Q: What does EAM (force field) give for Fe4Ni (space group #69) (remark: without LO-TO splitting)?
A: The highest-frequency Γ mode without LO–TO splitting is 301 cm-1.